Calculations on Cs2KBO3 (C2, #5) with r²SCAN yield a mean atomic volume of 21 Å^3/atom. Calculations on Tl3Tb2ErSe6 (C2/m, #12) with r²SCAN+rVV10 yield a mean atomic volume of 28 Å^3/atom.